Computed values

- YNi4GaAl2 in R-3m, (11-20) surface, 10.0 Å film: HISS DOS within ~0.2 eV of E_F 0.388 states/eV per atom
- tetragonal Mg₃PtAu₂ in P4/mmm: r2SCAN-L DOS within ~0.2 eV of E_F 0.319 states/eV per atom
- (0 0 1)-oriented tetragonal RuPd₂NiGe₂ surface in P4₂/nmc, thickness t = 19.1 Å: DFT-PBEsol DOS within ~0.2 eV of E_F 0.936 states/eV per atom
- (11-20)-oriented hexagonal Ru₂CoCu surface in P-6m2, thickness t = 6.5 Å: DFT (LDA) DOS within ~0.2 eV of E_F 1.425 states/eV per atom, electron spin polarization in an energy window around E_F -3.92 %, highest spin magnetic moment among all atomic sites 1.581 μB
- tetragonal Rh₅NiAl₄ in P4/mmm: DFT-PBEsol DOS within ~0.2 eV of E_F 0.548 states/eV per atom, electron spin polarization in an energy window around E_F -51.64 %, shear modulus (VRH average) 103.7 GPa, Young's modulus (Voigt–Reuss–Hill average) 268.3 GPa, elastic constant C11 321.0 GPa, elastic constant C12 160.0 GPa
- (1 0 0)-oriented orthorhombic Pd₂PtGe₂ surface in Cmc2₁, thickness t = 5.7 Å: DFT-PBEsol (remark: doubtful) DOS within ~0.2 eV of E_F 0.522 states/eV per atom
- (0 0 1)-oriented orthorhombic TaNbGe surface in Pnma, thickness t = 4.2 Å: DFT-PBEsol DOS within ~0.2 eV of E_F 0.621 states/eV per atom
- (1 1 0)-oriented cubic IrIn₂ surface in Fm-3m, thickness t = 6.7 Å: DFT-HSE06 (remark: doubtful) DOS within ~0.2 eV of E_F 0.428 states/eV per atom